Within transition-state theory on ωB97M-V//r2SCAN+rVV10 with a CCSD(T) cluster correction, the reaction O-SiMe2(NMe2)* + N2H4 → O-SiMe2(NHNH2)* + HNMe2 (co-reactant's ligand exchange; following O-H* + SiMe2(NMe2)2 → O-SiMe2(NMe2)* + HNMe2; the grafted Si is bonded to one O of the surface) on α-cristobalite SiO2(101) surface with a single-silanol density of 4.9 nm⁻² (1.63 nm² simulation cell) (remark: r2SCAN+rVV10 missed its lab check on barriers; a higher saddle may lie on the way) is found to have a log10(k/s⁻¹) from the adsorbed state at 100 °C of -3.9, a log10(k/s⁻¹) from the adsorbed state at 200 °C of -0.5, a log10(k/s⁻¹) from the adsorbed state at 300 °C of 1.7 and a log10(k/s⁻¹) from the adsorbed state at 400 °C of 3.3.

Within CCSD(T)//ωB97X-D3(BJ), the gas-phase dissociative electron attachment e⁻ + AlMe3(PH3) → AlMe2(PH3)⁻ + CH3 (remark: not checked against measurements) is found to have a thermochemical onset at 0 K of 2.87 eV.

Within vdW-DF2, BF3 on the bare copper (111) surface (1.14 intact molecules per nm²) (remark: the same calculation in r2SCAN+rVV10 missed its lab check) is found to have an adsorption energy, defined as E(adsorbate/surface) − E(surface) − E(free adsorbate) of -0.18 eV.

Within HSE06 on r2SCAN+rVV10 geometries, P21/c Hf0.5Zr0.5O2 with 3.12% of the cations replaced by Mg, charge-balanced by O vacancies at 1.56% site concentration (σ = 0, single SQS configuration, Zr16Hf15MgO63) (remark: not checked against measurements) is found to have a highest occupied level relative to that of the polar Pca2_1 phase, aligned at the anions of 0.02 eV and a ΔEC relative to the polar Pca21 phase (aligned at the anions) of 0.15 eV.

the gas-phase dissociative ionization e⁻ + iPrCpH → iPrCp⁺ (rearranged) + H + 2 e⁻ (parent molecule: 1-isopropylcyclopentadiene) was studied in ωB97M-V//ωB97X-D3(BJ), where its thermochemical onset at 0 K equals 10.44 eV.

Within binary-encounter-Bethe (BEB) theory on Hartree-Fock orbitals with an ωB97M-V threshold, gaseous GeMe2Br2 (name: dibromodimethylgermane) (remark: not checked against measurements) is found to have a Maxwellian electron-impact ionization rate coefficient at Te = 2 eV of 4.6e-16 m³/s, a Maxwellian electron-impact ionization rate coefficient at Te = 3 eV of 3.9e-15 m³/s, a Maxwellian electron-impact ionization rate coefficient at Te = 5 eV of 2.5e-14 m³/s and a Maxwellian electron-impact ionization rate coefficient at Te = 10 eV of 1.3e-13 m³/s.

Within HISS, an O-site vacancy (V_O) in hexagonal lanthanum sesquioxide (space group P-3m1) (O site surrounded by 6 La atoms averaging 2.73 Å away, m_tot(q = +1) = 1 μB, m_tot(q = 0) = 0 μB) (remark: the host also self-traps holes; such values missed their lab check) is found to have a classical (Franck-Condon) emission energy for radiative hole capture at charge 0 of 4.01 eV and a vertical optical transition energy for hole ionization at q = +1 of 5.37 eV.

P substituting for N (P_N) in boron nitride (BN) (space group F-43m) (Δμi = 0 for all elements, relative to the elemental phases) was studied in r2SCAN with HSE06 band edges (remark: not converged with the cell's size; not checked against measurements), where its formation energy for EF in the middle of the band gap equals 7.14 eV and its energetically most favorable charge state, Fermi level halfway between VBM and CBM equals 0.00 e.

Within r2SCAN, an O atom (bonded to 1 In, 1 Ga and 2 Zn at 1.87 to 2.17 Å) in amorphous In-Ga-Zn-O (In:Ga:Zn = 3:1:2) (no defects, quench #1) (remark: such values missed their lab check; a learned potential made the glass) is found to have a C_Q(¹⁷O) of -3.09 MHz and an electric-field-gradient (EFG) asymmetry η of 0.45.

an adlayer of atomic Si on Si-terminated CoSi2(111) (1.12 nm² cell) was studied in rev-vdW-DF2 (remark: lies above a mixture of thinner and denser layers in rev-vdW-DF2), where its work function Φ at 2.7 nm⁻² equals 4.78 eV, its q_Bader per adsorbate (average, 2.7 nm⁻²) equals 0.22 e, its work function Φ at 5.4 nm⁻² equals 4.83 eV, its q_Bader per adsorbate (average, 5.4 nm⁻²) equals 0.08 e, its work function Φ at 8.1 nm⁻² equals 4.79 eV and its q_Bader per adsorbate (average, 8.1 nm⁻²) equals 0.06 e.

The reaction Cl* + H* → HCl(g) (recombinative desorption) at the two atoms of one dimer (Si-Cl and Si-H) on H-terminated Si0.5Ge0.5(001)-(2×1) apart from the reaction site, pseudomorphically strained to Si (−2.0%) (2.36 nm² simulation cell) was studied in HSE06-D3(BJ)//r2SCAN+rVV10 with a ωB97M-V cluster correction (remark: r2SCAN+rVV10 missed its lab check on barriers; no saddle was found; one random arrangement of the alloy), where its reaction barrier equals 3.08 eV.

HfCl4 adsorbed on a full inhibitor layer of ethanol (bound by EtOH + OH* → C2H5O* + H2O; 4.1 per nm²), less one molecule per cell, on amorphous TiO2 with 4.1 OH per 100 Å² of surface (at a gas pressure of 10 Pa, in a 1.46 nm² simulation cell) was studied in transition-state theory on rev-vdW-DF2//r2SCAN+rVV10 (remark: not checked against measurements; one patch of a glass that a learned potential made; with estimated vibrations), where its log10(equilibrium coverage) of the molecularly adsorbed species at 250 °C, as a fraction of sites and with reactions neglected equals 0.0.

An O–H defect pair (O_i–H_i) in baddeleyite (zirconium(IV) oxide) (charge 0, spin 1/2, about C1 symmetry, nucleus: Zr with 7 O at 2.04 to 2.30 Å, 2.22 Å from the atom with the most spin) was studied in DD-PBE0 on HSE06 geometries (remark: this charge is never the stable one; the isotropic part lacks core polarization), where its ⁹¹Zr anisotropic hyperfine coupling constant b (A∥ = a + 2b) equals 0.47 MHz.

An In atom (bonded to 5 O; 3.78 Å from the defect) at interstitial H (charge +1; as a hydroxyl; nearest metals In at 2.6 Å, In at 2.7 Å, Zn at 2.7 Å, Zn at 2.8 Å and Zn at 3.0 Å) in amorphous In-Ga-Zn-O (In:Ga:Zn = 2:1:2) was studied in HSE06 on r2SCAN geometries (remark: such values missed their lab check, which had only other elements; a learned potential made the glass; the sign means little, as η is near 1), where its ¹¹⁵In NQCC (C_Q) equals 264 MHz.

the gas-phase reaction MgCp(SMe) → MgCp + SMe was studied in ωB97M(2)//PBE0-D3(BJ) (remark: not checked against measurements), where its BDE_298 equals 306.9 kJ/mol.

Within harmonic transition-state theory on RPBE//rev-vdW-DF2, the dissociation of adsorbed CH3NH into adsorbed CH3N and H on the Al/Rh-terminated RhAl(110) surface is found to have a log10 of the forward rate constant in s⁻¹ at 200 °C of 5.6, a log10 of the forward rate constant in s⁻¹ at 300 °C of 7.0, a log10 of the forward rate constant in s⁻¹ at 400 °C of 8.0 and a log₁₀(k_−1/s⁻¹), reverse step, per site with θ = 1 for each reacting adsorbate, T = 300 °C of 4.0.

CH4 adsorbed on F-terminated Si(100)-(2×1) with one F per dimer atom (0.85 intact molecules per nm²) was studied in r2SCAN+rVV10, where its closest nonbonded contact between adsorbate C and surface F equals 3.06 Å and its largest C-H bond length change upon adsorption equals 0.005 Å.

cubic In2O3 (Ia-3) doped with 1.9×10²¹ cm⁻³ Lu (6.25% of the In sites) (ordered neutral dopants, site CN = 6 (O neighbors), undoped-host lattice (r2SCAN), site sym. 2, w/o SOC) was studied in HSE06 on r2SCAN geometries (remark: not checked against measurements), where its computed band gap of the pristine host equals 2.587 eV.

Gd-doped tetragonal (P42/nmc) HfO2 with Gd on 12.5% of cation sites and compensating vacancies on 3.12% of O sites (coherent with the (111) plane of the polar phase at +2% biaxial strain, in its own most stable orientation, one SQS supercell (Hf28Gd4O62)) was studied in r2SCAN (remark: the same calculation in r2SCAN+rVV10 missed its lab check; the tetragonal cell is distorted, and is tetragonal only on average), where its average low-frequency dielectric constant at constant strain equals 33.6, its static κ normal to the film at fixed strain, fourfold axis about 55° off the film normal equals 25.8, its lowest principal static κ at fixed strain equals 25.4, its median principal value of the static relative permittivity tensor, constant strain equals 32.8 and its highest principal static relative permittivity at constant strain equals 42.6.

Within r2SCAN+rVV10, bis(ethylcyclopentadienyl)ruthenium adsorbed on a full inhibitor layer of acetylacetone (enol) (bound by Hacac + OH* → C5H7O2* + H2O; 3.1 per nm²), less one molecule per cell, on amorphous Ta2O5 with 4.7 OH per nm² (1.27 nm² cell) (remark: not checked against measurements; one patch of a glass that a learned potential made; the slab has a lower form) is found to have an E_ads of the molecule (negative = bound) of -1.12 eV.

Within B2GP-PLYP-D3(BJ)//ωB97X-D3(BJ), the gas-phase ion-pair formation e⁻ + SiH(NMe2) → SiH⁺ + NMe2⁻ + e⁻ (remark: not checked against measurements) is found to have a thermochemical onset at 0 K of 11.47 eV.

the reaction IrCl(CO)2* → Ir(CO)2* + Cl* on Ir(111) was studied in harmonic transition-state theory on r2SCAN+rVV10//rev-vdW-DF2 (remark: the same calculation in rev-vdW-DF2 missed its lab check on barriers), where its log10 of the forward rate constant in s⁻¹ at 200 °C equals 9.4, its log10 of the forward rate constant in s⁻¹ at 300 °C equals 10.1, its log10 of the forward rate constant in s⁻¹ at 400 °C equals 10.6 and its log₁₀(k_−1/s⁻¹), reverse step, per site with θ = 1 for each reacting adsorbate, T = 300 °C equals 10.5.

Within RPBE//r2SCAN+rVV10, the reaction Al* + 3 F* + 3 NH3(g) → Al vacancy + Al(NH2)3(g) + 3 HF(g) at a top Al atom (originally bonded to 5 F) on α-AlF3(01-12) at its fivefold site (1.92 nm² cell) (remark: r2SCAN+rVV10 missed its lab check on which materials etch) is found to have an energy change of the overall reaction per etched atom of 6.25 eV.

bcc-W(110)/H/bcc-W(110) with an interfacial H areal density of 3.5 nm⁻² (stack order bottom → top, close-packed rows ∥) was studied in PBEsol + Landauer transport (remark: the same calculation in r2SCAN missed its lab check on sharp joins of pure metals; an idealized interface), where its area-specific resistance equals 0.180 fΩ m², its mean electron reflection probability equals 13.8 % and its Landauer–Büttiker conductance per unit area equals 0.7670 ×10¹⁵ S/m².

the gas-phase dissociative ionization e⁻ + SnMe3(dmp) → SnMe2(dmp) + CH3⁺ + 2 e⁻ (dmp: 3-dimethylaminopropyl) was studied in ωB97M-V//ωB97X-D3(BJ) (remark: not checked against measurements), where its thermochemical onset at 0 K equals 12.68 eV.

a reaction intermediate of RhCl(CO) + SiH4 → RhH(SiH3)Cl(CO) (oxidative addition, gas phase) (triplet, with both the old and the new bonds, off the path) was studied in ωB97M-V//ωB97X-D3(BJ) (remark: not checked against measurements), where its H_rel (298 K, separated reactants as zero) equals -48.7 kJ/mol.

the gas-phase silylation Nb((CH3)3CN)(N(CH3)2)3 + Si2H6 → Nb((CH3)3CN)(N(CH3)2)2(SiH3) + SiH3N(CH3)2 was studied in transition-state theory with Eckart tunneling on r2SCAN-D4//ωB97X-D3(BJ) (remark: not checked against measurements), where its common logarithm of the high-pressure limiting rate coefficient in cm³ molecule⁻¹ s⁻¹ at 100 °C equals -23.9, its common logarithm of the high-pressure limiting rate coefficient in cm³ molecule⁻¹ s⁻¹ at 200 °C equals -22.2, its common logarithm of the high-pressure limiting rate coefficient in cm³ molecule⁻¹ s⁻¹ at 300 °C equals -21.1 and its common logarithm of the high-pressure limiting rate coefficient in cm³ molecule⁻¹ s⁻¹ at 400 °C equals -20.3.

Within rev-vdW-DF2, α-divanadium pentoxide (space group Pmmn) (remark: has imaginary modes) is found to have an ω_max (no LO–TO splitting) of 1050 1/cm, a ZPE of 0.076 eV/atom and a molar vibrational entropy at 298 K (per mole of formula units) of 133.3 J/(mol K).

the reaction Cu(hfac)(vtms)* → Cu(CF3C(O)CC(CF3)O)(vtms)* + H* on Al-terminated θ-CuAl2(001) precovered with 5.5 CH3 per nm² (1.83 nm² cell, hfac: hexafluoroacetylacetonate, vtms: vinyltrimethylsilane, SiC5H12) was studied in r2SCAN+rVV10//rev-vdW-DF2 (remark: the same calculation in rev-vdW-DF2 missed its lab check on clean surfaces' barriers; the surface itself rearranges; the layer rearranges into a higher form than its reference, and a lower one may exist), where its apparent activation energy relative to the gas-phase reactant equals -0.57 eV and its ETS(covered) − ETS(clean), both relative to the gas phase equals 1.28 eV.

the reaction Rh(acac)(cod)* → Rh(CH3C(O)CHC(CH2)O)(cod)* + H* on Rh(111) precovered with 0.6 acac per nm² (1.57 nm² cell, acac: acetylacetonate, cod: 1,5-cyclooctadiene) was studied in harmonic transition-state theory on rev-vdW-DF2 (remark: this method missed its lab check on clean surfaces' barriers; may be too fast, as any rise to the separated fragments isn't counted), where its log10 of the forward rate constant in s⁻¹ at 200 °C equals 9.4, its log10 of the forward rate constant in s⁻¹ at 300 °C equals 10.1 and its log10 of the forward rate constant in s⁻¹ at 400 °C equals 10.5.

Within B2GP-PLYP-D3(BJ)//ωB97X-D3(BJ), the reaction SnFBr3(g) + e⁻ → SnFBr2⁺(g) + Br⁻(g) + e⁻ (remark: not checked against measurements) is found to have a thermochemical onset at 0 K of 8.41 eV.

Within r2SCAN, La substituting for Hf (La_Hf) in hafnium zirconate (HfZrO4) (space group Pc) (polar o-phase, (001) planes stacked Hf/Zr/Hf/Zr, q = -1) (remark: such values missed their lab check) is found to have an O 1s XPS binding energy shift from the pristine host (initial-state approximation, one atom 3.0 Å away from the defect center) of 0.00 eV, an O 1s XPS binding energy shift from the pristine host (initial-state approximation, one atom 3.5 Å away from the defect center) of -0.15 eV, an O 1s XPS binding energy shift from the pristine host (initial-state approximation, one atom 3.6 Å away from the defect center) of -0.11 eV and an O 1s XPS binding energy shift from the pristine host (initial-state approximation, one atom 4.6 Å away from the defect center) of -0.30 eV.